* wurtzite AlN doped with 8.33% La on the cation sites, with the dopants aligned in continuous columns along the c axis, σ = 0, Al₄₄La₄N₄₈ supercell, monodomain: r2SCAN+rVV10 frozen-ion piezoelectric stress coefficient e33 -0.54 C/m2, e33 (internal-strain contribution) 1.57 C/m2, clamped-ion C33 461 GPa
* lutetium-doped wurtzite AlN (33.3% of cation sites), (0001) layer biaxially strained by 0%, one quasi-random Al₃₂Lu₁₆N₄₈ structure, one polar domain: r2SCAN+rVV10 frozen-ion piezoelectric stress coefficient e33 -0.49 C/m2, e33 (internal-strain contribution) 2.65 C/m2, clamped-ion C33 369 GPa
* polar Pca2₁ phase of Hf₀.₅Zr₀.₅O₂ with 12.5 cat.% Sc and compensating vacancies on 3.12% of O sites, biaxially strained (0%) (001) film, one Hf₁₄Zr₁₄Sc₄O₆₂ special quasi-random supercell, monodomain state, direction 1 the long axis and direction 3 the polar axis, with P measured from fluorite: r2SCAN+rVV10 (remark: functionals disagree widely) frozen-ion piezoelectric stress coefficient e33 0.51 C/m2, e33 (internal-strain contribution) -0.97 C/m2
* polar Pca2₁ phase of Hf₀.₅Zr₀.₅O₂ with 3.12 cat.% Pb and compensating vacancies on 1.56% of O sites, zero stress, single Zr₁₆Hf₁₅PbO₆₃ SQS, single domain, axis 1 ∥ long axis, axis 3 ∥ P (fluorite reference): r2SCAN+rVV10 frozen-ion piezoelectric stress coefficient e33 0.64 C/m2, e33 (internal-strain contribution) -2.08 C/m2, clamped-ion C33 424 GPa
* polar Pca2₁ phase of HfO₂ with 3.12 cat.% Mg and compensating vacancies on 1.56% of O sites, biaxially strained (+1%) (111) film, one Hf₃₁MgO₆₃ special quasi-random supercell, monodomain state, direction 1 the long axis and direction 3 the polar axis, with P measured from fluorite: r2SCAN+rVV10 frozen-ion piezoelectric stress coefficient e33 0.58 C/m2, e33 (internal-strain contribution) -1.79 C/m2, clamped-ion C33 438 GPa
* polar Pca2₁ phase of Hf₀.₅Zr₀.₅O₂ with 12.5 cat.% Y and compensating vacancies on 3.12% of O sites, biaxially strained (-2%) (111) film, one Hf₁₄Zr₁₄Y₄O₆₂ special quasi-random supercell, monodomain state, direction 1 the long axis and direction 3 the polar axis, with P measured from fluorite: r2SCAN+rVV10 frozen-ion piezoelectric stress coefficient e33 0.50 C/m2, e33 (internal-strain contribution) -1.58 C/m2, clamped-ion C33 445 GPa
* boron-doped wurtzite AlN (4.17% of cation sites), (0001) layer biaxially strained by +3%, one quasi-random Al₄₆B₂N₄₈ structure, one polar domain: r2SCAN+rVV10 frozen-ion piezoelectric stress coefficient e33 -0.28 C/m2, e33 (internal-strain contribution) 2.41 C/m2, clamped-ion C33 427 GPa
* polar orthorhombic (Pca21) HfO2 with Y on 6.25% of the cation sites, Gd on 6.25% of the cation sites and compensating vacancies on 3.12% of the O sites, stress-free, one quasi-random Hf28Y2Gd2O62 cell, single domain, axis 1 the long one and 3 along the polarization as counted from fluorite: r2SCAN+rVV10 frozen-ion piezoelectric stress coefficient e33 0.50 C/m2, e33 (internal-strain contribution) -1.34 C/m2, clamped-ion C33 431 GPa
* polar Pca2₁ phase of HfO₂ with 6.25 cat.% Ca and compensating vacancies on 3.12% of O sites, biaxially strained (+2%) (001) film, one Hf₃₀Ca₂O₆₂ special quasi-random supercell, monodomain state, direction 1 the long axis and direction 3 the polar axis, with P measured from fluorite: r2SCAN+rVV10 frozen-ion piezoelectric stress coefficient e33 0.49 C/m2, e33 (internal-strain contribution) -2.29 C/m2, clamped-ion C33 412 GPa
* wurtzite GaN with Mg on 8.33% of the cation sites and Zr on 8.33% of the cation sites, (0001) film at 0% biaxial strain, one quasi-random Ga40Mg4Zr4N48 cell, single domain: r2SCAN+rVV10 frozen-ion piezoelectric stress coefficient e33 -0.85 C/m2, e33 (internal-strain contribution) 2.10 C/m2, clamped-ion C33 418 GPa
* polar orthorhombic Hf₀.₅Zr₀.₅O₂ with Ti substituting for 6.25% of the cations, biaxially strained (+3%) (111) film, one Hf₁₅Zr₁₅Ti₂O₆₄ special quasi-random supercell, monodomain state, direction 1 the long axis and direction 3 the polar axis, with P measured from fluorite: r2SCAN+rVV10 (remark: linear only in small strains; functionals disagree widely) frozen-ion piezoelectric stress coefficient e33 0.55 C/m2, e33 (internal-strain contribution) -5.33 C/m2
* wurtzite AlN with 16.7% Mg and 16.7% Ti on the cation sublattice, (0001) layer biaxially strained by -1%, one quasi-random Al₃₂Mg₈Ti₈N₄₈ structure, one polar domain: r2SCAN+rVV10 frozen-ion piezoelectric stress coefficient e33 -0.61 C/m2, e33 (internal-strain contribution) 2.22 C/m2, clamped-ion C33 418 GPa
* w-GaN with 12.5% Ge and 4.17% compensating vacancies on the cation sublattice, no applied stress, one SQS realization with cell contents Ga₄₀Ge₆N₄₈, uniformly poled (one domain): r2SCAN+rVV10 frozen-ion piezoelectric stress coefficient e33 -0.81 C/m2, e33 (internal-strain contribution) 1.62 C/m2, clamped-ion C33 462 GPa
* polar orthorhombic (Pca21) ZrO2, (011) film at -1% biaxial strain, single domain, axis 1 the long one and 3 along the polarization as counted from fluorite: r2SCAN+rVV10 frozen-ion piezoelectric stress coefficient e33 0.67 C/m2, e33 (internal-strain contribution) -2.37 C/m2, clamped-ion C33 433 GPa
* polar Pca2₁ phase of ZrO₂ with 3.12 cat.% Mg and compensating vacancies on 1.56% of O sites, biaxially strained (+3%) (001) film, one Zr₃₁MgO₆₃ special quasi-random supercell, monodomain state, direction 1 the long axis and direction 3 the polar axis, with P measured from fluorite: r2SCAN+rVV10 frozen-ion piezoelectric stress coefficient e33 0.53 C/m2, e33 (internal-strain contribution) -2.87 C/m2, clamped-ion C33 390 GPa
* wurtzite AlN with 4.17% Mg and 4.17% Zr on the cation sublattice, no applied stress, one SQS realization with cell contents Al₄₄Mg₂Zr₂N₄₈, uniformly poled (one domain): r2SCAN+rVV10 frozen-ion piezoelectric stress coefficient e33 -0.45 C/m2, e33 (internal-strain contribution) 2.17 C/m2, clamped-ion C33 449 GPa
* wurtzite Al0.67Sc0.33N with Ga on 8.33% of the cation sites, (0001) film at -1% biaxial strain, one quasi-random Al28Sc16Ga4N48 cell, single domain: r2SCAN+rVV10 frozen-ion piezoelectric stress coefficient e33 -0.63 C/m2, e33 (internal-strain contribution) 2.71 C/m2, clamped-ion C33 378 GPa
* w-Al₀.₇₅Sc₀.₂₅N with 6.25% Zr and 2.08% compensating vacancies on the cation sublattice, (0001) layer biaxially strained by -2%, one quasi-random Al₃₂Sc₁₂Zr₃N₄₈ structure, one polar domain: r2SCAN+rVV10 frozen-ion piezoelectric stress coefficient e33 -0.56 C/m2, e33 (internal-strain contribution) 2.81 C/m2, clamped-ion C33 404 GPa
* polar Pca2₁ phase of Hf₀.₅Zr₀.₅O₂ with 9.38 cat.% Mn and compensating vacancies on 4.69% of O sites, zero stress, single Zr₁₅Hf₁₄Mn₃O₆₁ SQS, single domain, axis 1 ∥ long axis, axis 3 ∥ P (fluorite reference): r2SCAN+rVV10 frozen-ion piezoelectric stress coefficient e33 0.53 C/m2, e33 (internal-strain contribution) -1.64 C/m2, clamped-ion C33 422 GPa
* scandium-doped wurtzite GaN (33.3% of cation sites), no applied stress, one SQS realization with cell contents Ga₃₂Sc₁₆N₄₈, uniformly poled (one domain): r2SCAN+rVV10 frozen-ion piezoelectric stress coefficient e33 -0.88 C/m2, e33 (internal-strain contribution) 2.63 C/m2, clamped-ion C33 359 GPa
* wurtzite AlN with 16.7% Mg and 8.33% V on the cation sublattice, no applied stress, one SQS realization with cell contents Al₃₆Mg₈V₄N₄₈, uniformly poled (one domain): r2SCAN+rVV10 frozen-ion piezoelectric stress coefficient e33 -0.51 C/m2, e33 (internal-strain contribution) 2.12 C/m2, clamped-ion C33 427 GPa
* w-AlN with 6.25% Si and 2.08% compensating vacancies on the cation sublattice, (0001) layer biaxially strained by 0%, one quasi-random Al₄₄Si₃N₄₈ structure, one polar domain: r2SCAN+rVV10 frozen-ion piezoelectric stress coefficient e33 -0.43 C/m2, e33 (internal-strain contribution) 1.94 C/m2, clamped-ion C33 481 GPa
* scandium-doped wurtzite AlN (50% of cation sites), (0001) layer biaxially strained by +1%, one quasi-random Al₂₄Sc₂₄N₄₈ structure, one polar domain: r2SCAN+rVV10 frozen-ion piezoelectric stress coefficient e33 -0.24 C/m2, e33 (internal-strain contribution) 4.71 C/m2, clamped-ion C33 314 GPa
* polar orthorhombic (Pca21) ZrO2 with Ce on 6.25% of the cation sites, (001) film at -3% biaxial strain, one quasi-random Zr30Ce2O64 cell, single domain, axis 1 the long one and 3 along the polarization as counted from fluorite: r2SCAN+rVV10 (remark: functionals disagree widely) frozen-ion piezoelectric stress coefficient e33 0.71 C/m2, e33 (internal-strain contribution) -1.45 C/m2